First-principles data

| compound | case | functional | remark | result |
|---|---|---|---|---|
| β-ZrF4(100) with one added ZrF4 unit | ligand transfer F* + B(CH3)3 → CH3* + BF(CH3)2, which hands CH3 to the added Zr atom (originally bonded to 6 F), 1.54 nm² cell | transition-state theory on rev-vdW-DF2//r2SCAN+rVV10 | r2SCAN+rVV10 missed its lab check on barriers; a lower path may exist; the products lie above the transition state | log10 of the reaction rate per free site (s⁻¹) from the gas at 1 Torr and 150 °C -6.4; log10 of the reaction rate per free site (s⁻¹) from the gas at 1 Torr and 250 °C -5.3; log10 of the reaction rate per free site (s⁻¹) from the gas at 1 Torr and 350 °C -4.6; common logarithm of the elementary-step rate constant in s⁻¹ at 150 °C, referenced to the adsorbed state 3.8; common logarithm of the elementary-step rate constant in s⁻¹ at 250 °C, referenced to the adsorbed state 5.2 |
| clean Ge(001)-(2×1) | reaction SnH4(g) → SnH3* + H* (dissociative adsorption; SnH3 goes to the Sn atom and H to the Ge atom) at the two atoms of one dimer (bare Ge and bare Sn), 2.56 nm² cell | r2SCAN+rVV10 | - | R(Sn-Sn) in the transition-state geometry, new bond 3.52 Å; transition-state interatomic distance of the H–Ge bond made in the reaction 1.62 Å; d(Sn–H) at the TS (bond cleaved) 2.15 Å; lower-bound estimate of the transition structure's imaginary frequency 129 cm-1 |